DFT results

Rb₂SrTe₂O₆ (R-3m) | r²SCAN+rVV10 | rigidity modulus 15 GPa | Young's modulus 40 GPa